First-principles data

Within HSE06, an O-for-C substitution adjacent to a Ti-for-Si substitution (OC–TiSi) in 4H-SiC [P6₃mc, no. 186] (4H polytype, charge -1, spin 1/2, on the hexagonal site of C and the quasi-cubic site of Si, about Cs symmetry, nucleus: C with 3 Si at 1.84 to 1.85 Å and 1 Ti at 2.07 Å, 2.07 Å from the atom with the most spin, mean of 2 alike) is found to have a smallest-magnitude principal component of the carbon-13 HFC tensor of -8.17 MHz, a principal ¹³C hyperfine coupling constant of intermediate magnitude of -10.4 MHz, a ¹³C hyperfine principal value Azz (largest in magnitude) of -12.8 MHz and a core-polarization contribution to the ¹³C isotropic hyperfine coupling constant of 0.78 MHz.